- clean (0001) surface of ruthenium, C atom (bonded to 3 H and O; one of 4 alike) of intact adsorbed Hf(OMe)4, coverage = 0.99/nm2: PBEsol ΔSCF on r²SCAN+rVV10 geometries (remark: its lab check passed, but had no case like this; the hole is probably overscreened in this small cell; a charge-transfer final state, so the main line may lie higher) C 1s binding energy (referenced to the Fermi level, calibrated to one measured line) 286.55 eV
- amorphous SiO2 with 4.1 OH per nm², reaction [CH3O3S]* + HfCl4 → Cl* + [CH3O3S]HfCl3 at a full inhibitor layer of methanesulfonic acid (bound by MeSO3H + OH* → CH3SO3* + H2O; 3.4 per nm²), 1.45 nm² cell: r²SCAN+rVV10 (remark: not checked against measurements; one patch of a glass that a learned potential made; the slab has a lower form) saddle-point energy relative to the isolated reactants 0.01 eV, activation barrier from the adsorbed state 1.34 eV, energy change of reaction from isolated reactants to adsorbed products -0.83 eV, ΔE_rxn (separated reactants → separated products) 0.42 eV
- In(acac)3 adsorbate on a clean Cu(111) slab, coverage 0.67 per nm², reacted: split into InC10H14O4 (on Cu) and C5H7O2 (on Cu), 2 In-O bonds opened: vdW-DF2 (remark: the same calculation in r2SCAN+rVV10 missed its lab check; other products may be lower) reactive adsorption energy relative to the gas-phase molecule (negative = exothermic) -1.24 eV
- baddeleyite (ZrO₂), (Mg_{Zr} + C_{O}) complex, charge +4, at a 3-fold site of O, C1 symmetry, local vibrational mode: the 2nd highest of 3: HSE06 at r²SCAN's lattice (remark: its lab check passed, but had no case like this) ω_harm 1502 cm⁻¹
- gas-phase dissociative ionization e⁻ + TiMeF3 → TiMeF2 + F⁺ + 2 e⁻: r²SCAN-D4//ωB97X-D3(BJ) (remark: not checked against measurements) thermochemical threshold E_th(0 K) 23.81 eV
- interstitial fluorine in amorphous indium gallium oxide (In:Ga = 3:1), fluoride site in the -1 state, F–cation distances 2.06 Å (Ga) and 2.15 Å (In), E_F at the CB edge, ref. ½F₂: HSE06 (relaxed in HSE06) (remark: a learned potential made the glass; not checked against measurements; one site in one model) formation energy of the defect in the -1 charge state -2.54 eV
- the gas-phase reaction CH2NCCH → CH2N + CHC: r²SCAN+rVV10//PBE0-D3(BJ) (remark: not checked against measurements) reaction enthalpy at 298 K 439.3 kJ mol⁻¹
- bare cobalt(0001), reaction MoO2Cl2 → MoO2Cl* + Cl* at a full inhibitor layer of ethanol (bound by EtOH → C2H5O* + ½ H2; 5.4 per nm²), at a gas pressure of 10 Pa, in a 1.47 nm² simulation cell: transition-state theory on optB88-vdW//r²SCAN+rVV10 (remark: not checked against measurements; from a constrained structure, not a true saddle; the adsorbed precursor is ionized, so this holds only at about one per cell; the inhibitors move aside, over an unknown barrier; the product can fall back, so it assumes a further step that takes 1 s; the top may be a constrained point on the way into the layer; with estimated vibrations) log10 of the net turnover frequency in s⁻¹ at 250 °C, neglecting competing reactions -4.5, log10 of the net turnover frequency in s⁻¹ at 400 °C, neglecting competing reactions -6.5, log10 of the net turnover frequency in s⁻¹ at 550 °C, neglecting competing reactions -7.7
- In-Ga-Zn oxide (amorphous, 3:1:1 metal atomic ratio), In atom (neighbours O at 2.07, 2.07, 2.08, 2.24 and 2.37 Å; nearest metal Zn at 3.10 Å; 3.65 Å from the defect) at an O vacancy (charge +1; the missing O was bonded to 2 In and 1 Zn; nearest metals In at 1.5 Å, In at 2.5 Å, Zn at 2.7 Å, Ga at 3.2 Å and In at 3.5 Å): HSE06 on r²SCAN geometries (remark: a learned potential made the glass; this form is never the stable one in HSE06) spin-up minus spin-down s-electron count in the atomic PAW sphere 0.003 electrons, p-projected spin density integrated over the atomic PAW sphere 0.002 electrons, spin-up minus spin-down d occupation in the atom's PAW sphere 0.000 electrons
- H-passivated Si(110), one H per top Si, reaction Si-H* + HfCl4 → Si-HfCl3* + HCl (ligand exchange on a hydrogen-ended surface), A = 1.25 nm² per surface cell: r²SCAN+rVV10 (remark: not checked against measurements) adsorption energy before reaction (negative if bound) -0.37 eV, ΔE_rxn from the separated reactants to the separated products 1.62 eV, ΔE_rxn from the separated reactants to the adsorbed products, prior to desorption 1.42 eV, ΔE_des of the gaseous product 0.20 eV
- aqueous conversion of [Ti(C2H5O2)(OH)3] (distorted trigonal bipyramidal, singlet, ligand bound by 1 alcohol O and 1 alcohol OH, protonated at coordinated alcohol O) to [Ti(C2H5O2)(OH)3(H2O)] (octahedral, singlet, ligand bound by 1 alcohol O and 1 alcohol OH, protonated at coordinated alcohol O), balanced by liquid water; ligand, in any protonation state: ethylene glycol: PBE0-D3(BJ)/SMD//B3LYP-D4 with no outer waters (remark: not checked against measurements) Gibbs energy change under standard-state conditions at 25 °C 20.1 kJ mol⁻¹
- amorphous ternary oxide containing indium and gallium in a mole ratio of 1 to 1, O atom (bonded to 2 In and 2 Ga at 1.94 to 2.25 Å), pristine, quenched model 2: LAK on r²SCAN geometries (remark: such values missed their lab check; a learned potential made the glass) ¹⁷O C_Q 2.41 MHz
- rutile TiO2 with 1 Al for Ti and 1 interstitial H in 8 formula units, lowest arrangement found, (110) film clamped to the lattice of IrO2, space group P1, the ideal rutile cell's axes a ≤ b: PBEsol (remark: not checked against measurements) a-axis length 4.437 Å, unit cell parameter b 4.524 Å, lattice parameter c 3.154 Å, volume per f.u. 31.66 Å^3, greatest deviation of any interaxial angle from 90° 1.0 deg
- 5-layer MoS₂ with AbA BcB AbA CaC AbA stacking, stacking sequence read from the bottom up, capital letters denote anions: rev-vdW-DF2 (remark: not checked against measurements) a (fixed at the monolayer value) 3.163 Å, interlayer binding energy E_b per interface 22.66 meV Å⁻², electrostatic potential jump from the vacuum below to the vacuum above 0.2 mV, 2D polarization P_z (+z upward, normal to the layers) 0.002 pC/m
- reaction of adsorbed Al(CH₃) with adsorbed H to form adsorbed Al and adsorbed CH₄ on Mo(110): harmonic transition-state theory on r²SCAN+rVV10//rev-vdW-DF2 (remark: the same calculation in rev-vdW-DF2 missed its lab check on barriers; only an estimate, as no saddle converged) log₁₀(k_1/s⁻¹), forward step, per site with θ = 1 for each adsorbed reactant, T = 200 °C -3.0, log₁₀(k_1/s⁻¹), forward step, per site with θ = 1 for each adsorbed reactant, T = 300 °C -0.5, log₁₀(k_1/s⁻¹), forward step, per site with θ = 1 for each adsorbed reactant, T = 400 °C 1.2, log₁₀(k_−1/s⁻¹), reverse step, per site with θ = 1 for each reacting adsorbate, T = 300 °C 5.7
- cubic RuAl [Pm3̄m], unsupported 2.95-nm-thick nanosheet with (110) faces, made, 14 layers of atoms, upper face decorated with ordered hydrogen adatoms at an areal density of 7.9 nm⁻²: PBEsol on rescaled r²SCAN geometries (remark: a slightly lower magnetic state may exist) DOS at E_F per conductor atom 0.805 states/(eV atom)
- bare α-Al₂O₃ (0001) substrate, C atom (in C4H12NSi; bonded to 3 H and Si; one of 2 alike) of reacted SiMe2(NMe2)2 (split into C4H12NSi (on Al and O) and C2H6N (on Al)), coverage = 0.73/nm2: r²SCAN+rVV10 (remark: other products may be lower) bond distance R(C–H) 1.09 Å, bond distance R(C–Si) 1.86 Å, height z (z = 0 at the top heavy atom of the adsorbate-free surface) 3.1 Å
- amorphous InGaZnO₄ quenched at 3 K/ps, In atom (bonded to 5 O and 1 H; to 6 O without the defect; 1.93 Å from the defect) at an O vacancy holding one H (charge -1; as H on metal; the missing O was bonded to 2 In, 1 Ga and 1 Zn; nearest metals Zn at 1.7 Å, Ga at 1.7 Å, In at 2.0 Å, In at 2.3 Å and Zn at 3.2 Å): r2SCAN (remark: such values missed their lab check, which had only other elements; a learned potential made the glass; it may ionize in a larger cell; metals trap two of the electrons, and in HSE06 such forms are almost never as stable as charge +1) ¹¹⁵In quadrupole coupling C_Q (eQV_zz/h) 190 MHz, asymmetry η_Q of the quadrupole coupling tensor 0.52
- gaseous SbBr, name: antimony monobromide: r²SCAN-D4//ωB97X-D3(BJ) (remark: not checked against measurements) VIE 8.34 eV, IE_ad 8.30 eV, electron affinity (vertical) 1.37 eV, AEA 1.51 eV, vertical electron detachment energy of the anion 1.56 eV
- β-Si3N4(0001) with 6.0 Si-H and 6.0 NH per nm², band of the N-H stretch of NH bonded to two Si (9 modes per cell), in-plane cell area of 1.5 nm²: rev-vdW-DF2 (remark: such values missed their lab check in r2SCAN+rVV10) harmonic band position averaged over modes with intensities as weights 3431 cm⁻¹
- the asymmetric 48.2° grain boundary (5 -7 1)/(-1 -1 1) (Σ15) in L12 Al3Lu: PBEsol + Landauer transport (remark: the same calculation in r2SCAN missed its lab check on pure metals' clean boundaries; a form of nearly equal energy has another resistance) RA product 1.94 fΩ m², R̄ (incident from (5 7̄ 1) grain) 54.0 %, R̄ (incident from (1̄ 1̄ 1) grain) 52.1 %, Landauer conductance per unit area 0.2740 ×10¹⁵ S/m²
- cubic BAs, Fᵢ, 1E20 defects/cc, defect charge +1, free-carrier scattering off: r²SCAN + T-matrix and Boltzmann transport (remark: this method missed its lab check on dopants that give free carriers; rough, as an atom is too loosely held to be harmonic; its structure depends on the supercell's size) avg. phonon-defect scattering rate (ΔIFC only, f = 1.5 THz) 0.87 ns⁻¹, avg. phonon-defect scattering rate (ΔIFC only, f = 2 THz) 1.2 ns⁻¹, avg. phonon-defect scattering rate (ΔIFC only, f = 3 THz) 5.5 ns⁻¹, avg. phonon-defect scattering rate (ΔIFC only, f = 4 THz) 45 ns⁻¹, avg. phonon-defect scattering rate (ΔIFC only, f = 6 THz) 45 ns⁻¹, avg. phonon-defect scattering rate (ΔIFC only, f = 8 THz) 39 ns⁻¹
- In₂O₃ (amorphous), In atom (bonded to 5 O; 3.85 Å from the defect) at an O vacancy (charge 0; the missing O was bonded to 3 In; nearest metals In at 1.5 Å, In at 2.0 Å, In at 2.3 Å, In at 3.4 Å and In at 3.6 Å): r2SCAN (remark: such values missed their lab check, which had only other elements; a learned potential made the glass; it may ionize in a larger cell) ¹¹⁵In quadrupole coupling C_Q (eQV_zz/h) -265 MHz, asymmetry η_Q of the quadrupole coupling tensor 0.27
- O in fcc Rh (at the Σ3 (112)[11̄0] STGB), interstitial segregant, 2.83 atoms/nm² of boundary: r²SCAN + Landauer transport (remark: this method missed its lab check on pure metals' clean boundaries; the solute changed the boundary's structure; the functionals differ widely on the added resistance; may not be converged) Δγ_GB (specific resistance change from the clean GB) 0.033 fΩ m², RA product 0.400 fΩ m², mean reflection coefficient for electrons 48.1 %, Landauer conductance per unit area 1.201 ×10¹⁵ S/m²